Computed values

According to HSE06 on r2SCAN+rVV10 geometries, polar orthorhombic (Pca21) Hf0.5Zr0.5O2 with Gd on 12.5% of the cation sites and Ta on 12.5% of the cation sites (stress-free, one quasi-random Hf12Zr12Gd4Ta4O64 cell, uniform polarization reversal with the polar and spacer layers swapping roles) (remark: another path to the same state is lower; 4f levels left out) has a theoretical energy gap (at the transition state) of 5.71 eV.